Computed values

Within HSE06 on r2SCAN+rVV10 geometries, Al0.75Sc0.25N:Si with compensating cation vacancies, layered hexagonal with the layers fixed flat, cation-site fractions 6.25% Si and 2.08% vacant (in-plane lattice fixed to that of wurtzite (0001) at +3% biaxial strain, one Al32Sc12Si3N48 special quasirandom structure) (remark: not checked against measurements) is found to have a VBM relative to the wurtzite film's VBM (anion-aligned) of 0.64 eV and an E_CBM − E_CBM(wurtzite film), aligned at the anions of -0.17 eV.